Simulation summary

H_i in low-density a-InGaZnO4 (ρ = 4.75 g/cm³), 168-atom cell, configuration 3, Fermi energy at the conduction band edge, ½H2 reference; DD-PBE0 (remark: a learned potential made the glass; not checked against measurements); formation energy at the most stable site (charge +1): -0.53 eV; formation energy at the most stable site (charge -1, counting only the hydride at -1): -0.56 eV